Computed values

[r2SCAN] orthorhombic Ca₂MgO₃ (Immm, orthorhombic), at 1.5 GPa: V/N = 12.2 Å³/atom
[PBEsol+DMFT] tetragonal Ni₅SiAs (P4/mmm, tetragonal), -1% strain applied along the [001] axis: highest long-lived on-site d-electron moment in the paramagnetic (PM) phase = 0.066 Bohr magnetons, max. instantaneous d moment = 0.997 Bohr magnetons, mass enhancement m*/m = 1.334
[PET-OMat-S+D3(BJ) (machine-learned potential)] monoclinic Sb₈Te₁₁S (Pm, monoclinic): enthalpy of formation = -0.11 eV per atom
[HISS+SOC] PtRh2 (P-3m1), on the lattice of PtPd2: computed bandgap energy = 0.00 eV
[HSE06] orthorhombic CoCuPd₈ (Cmmm, orthorhombic): net magnetic moment μ = 0.47 μB/atom
[SCAN+rVV10] Nb2Se (P4/nmm): computed bandgap energy = 0.00 eV
[LDA] tetragonal SnGe₇C₂ (I-4m2, tetragonal): electronic density of states near the Fermi level (within about 0.2 eV) = 0.169 states/eV per atom, G_VRH = 48.80 GPa, E_Hill = 124.3 GPa, C11 = 146.7 GPa, C12 = 59.79 GPa, C13 = 63.24 GPa
[r2SCAN] rhombohedral In₄GaAs₃Sb₂ (R3m, rhombohedral), biaxially strained by +0.5% in the (11-20) plane (remark: without LO-TO splitting): top zone-centre optical mode = 220 cm-1
[HSEsol] tetragonal Nb₅Ni (P4/mmm, tetragonal): lowest optical-branch frequency at the BZ center (negative for an imaginary mode) = 54.10 cm-1
[PBEsol+SOC] rhombohedral KIrS₂ (R3m, rhombohedral), +1.5% strain applied along the [0001] axis: elastic strain energy = 1.131 meV atom⁻¹, axial stress under uniaxial loading (tensile positive) = 1.213 GPa
[r2SCAN] tetragonal Ca₄GeTe₅ (I4, tetragonal): lowest optical-branch frequency at the BZ center (negative for an imaginary mode) = 52.07 cm-1
[r²SCAN+rVV10] hexagonal Sc₂AlN (P6₃/mmc, hexagonal): V/N = 16.1 Å³/atom
[r2SCAN] trigonal TiNb₂WN₄ (P3m1, trigonal): density = 9.460 g cm⁻³, mean NN distance = 2.171 angstrom, a-axis lattice constant = 2.909 angstrom, c-axis lattice parameter = 11.34 angstrom, average distance from the Nb site to its 6 nearest neighbors = 2.220 angstrom
[PBEsol] rhombohedral Al₂C₃N₆ (R-3c, rhombohedral): bulk modulus = 106 GPa
[PBEsol+DMFT] β-MoB, biaxially strained by +3.6% in the (100) plane: highest long-lived on-site d-electron moment in the paramagnetic (PM) phase = 0.109 Bohr magnetons, max. instantaneous d moment = 1.727 Bohr magnetons, mass enhancement m*/m = 1.098
[PBEsol] α-Ti, uniaxial strain ∥ [0001]: +2%, transverse dimensions constant: basal-plane ρλ = 13.18 10⁻¹⁶ Ω m², ρ_0λ along c = 9.803 10⁻¹⁶ Ω m², elastic strain energy = 3.889 meV atom⁻¹, axial stress under uniaxial loading (tensile positive) = 3.666 GPa